{"formula": "cobalt chloride", "case": "two-dimensional crystal, +0.75% uniaxial strain along a shortest lattice vector", "xc": "SevenNet-0 (machine-learned potential)", "strain energy [meV per atom]": 0.229, "uniaxial stress (tension positive) [N/m]": 0.270}
{"formula": "Rb3TiF7", "sg": "P4/mbm", "case": "-1.5% uniaxial strain along [100], other dimensions held", "xc": "DFT-PBE", "strain energy [meV per atom]": 0.817, "σ (uniaxial, tension positive) [GPa]": -0.458}
{"formula": "rhombohedral CuScO2", "case": "+2.25% shear strain between [11-20] and [1-100]", "xc": "PBEsol+D3(BJ)-ATM", "strain energy [meV per atom]": 1.458, "stress in shear [GPa]": 1.687}
{"formula": "rhombohedral ordered Tl2CTe0.5Se0.25S0.25", "sg": "R3m", "case": "-2% biaxial strain in the (11-20) plane", "xc": "DFT-r2SCAN", "strain energy [meV per atom]": 5.248, "avg. in-plane stress (+ = tension) [GPa]": -1.762}
{"formula": "orthorhombic Ge5Si9", "sg": "Imm2", "case": "+3.38% shear strain between [100] and [001]", "xc": "DFT-PBEsol", "strain energy [meV per atom]": 5.195, "stress in shear [GPa]": 2.351}
{"formula": "hexagonal Cr6YGe6", "sg": "P6/mmm", "case": "+0.5% uniaxial strain along [0001]", "xc": "PET-OMAD-S (machine-learned potential)", "strain energy [meV per atom]": 0.326, "σ (uniaxial, tension positive) [GPa]": 1.567}
{"formula": "orthorhombic ordered Mg0.5Hg0.5F2", "sg": "Cmmm", "case": "+0.8% biaxial strain in the (100) plane", "xc": "CHGNet 0.3.0 (machine-learned potential)", "strain energy [meV per atom]": 0.915, "avg. in-plane stress (+ = tension) [GPa]": 1.211}
{"formula": "monoclinic NiCoO2", "sg": "P2/m", "case": "-1.2% biaxial strain in the (001) plane", "xc": "rigid-ion Morse (force field)", "remark": "doubtful: it relaxed to a cell whose proportions differ from the given one's by over 8%", "strain energy [meV per atom]": 2.936, "avg. in-plane stress (+ = tension) [GPa]": -4.323}
{"formula": "KNiPS4", "sg": "P42/mnm", "case": "+1% biaxial strain in the (001) plane", "xc": "DFT-r2SCAN", "strain energy [meV per atom]": 0.983, "avg. in-plane stress (+ = tension) [GPa]": 0.638}
{"formula": "hexagonal zirconium carbide", "sg": "P63mc", "case": "-2% biaxial strain in the (0001) plane", "xc": "PET-MAD-S 1.6 (machine-learned potential)", "strain energy [meV per atom]": 7.211, "avg. in-plane stress (+ = tension) [GPa]": -3.791}
{"formula": "TaSiCSn", "sg": "Pmm2", "case": "-0.8% biaxial strain in the (001) plane", "xc": "PET-OMat-S (machine-learned potential)", "strain energy [meV per atom]": 1.596, "avg. in-plane stress (+ = tension) [GPa]": -1.894}
{"formula": "tetragonal SnTiBa2O6", "sg": "P4/mmm", "case": "-2% biaxial strain in the (110) plane", "xc": "DFT-r2SCAN", "strain energy [meV per atom]": 12.48, "avg. in-plane stress (+ = tension) [GPa]": -7.389}
{"formula": "orthorhombic Ta3ZrSi2", "sg": "Pmc21", "case": "+3% biaxial strain in the (001) plane", "xc": "PET-MAD-S 1.6 (machine-learned potential)", "strain energy [meV per atom]": 26.76, "avg. in-plane stress (+ = tension) [GPa]": 8.151}
{"formula": "monoclinic AlNbO4", "sg": "C2/m", "case": "+5.4% shear strain between [001] and [010]", "xc": "DFT-PBEsol", "strain energy [meV per atom]": 7.432, "stress in shear [GPa]": 3.771}
{"formula": "K3ClI2", "sg": "P-3m1", "case": "-2.4% biaxial strain in the (11-20) plane", "xc": "DFT-r2SCAN", "strain energy [meV per atom]": 3.867, "avg. in-plane stress (+ = tension) [GPa]": -0.675}
{"formula": "monoclinic WTiNb2O8", "sg": "Cm", "case": "-0.75% uniaxial strain along [001]", "xc": "SevenNet-0 (machine-learned potential)", "strain energy [meV per atom]": 0.397, "σ (uniaxial, tension positive) [GPa]": -0.893}